Q: What does PBEsol give for Lu2AsBi (R-3m, No. 166)?
A: The mean density of states in a window of roughly ±0.2 eV centred on EF is 0.195 states/eV per atom and the average band velocity magnitude at EF is 7.028 10⁵ m/s.

Q: What does rMS-RPBEl give for CaPt3Al2 (P6/mmm, No. 191)?
A: The mean density of states in a window of roughly ±0.2 eV centred on EF is 0.253 states/eV per atom.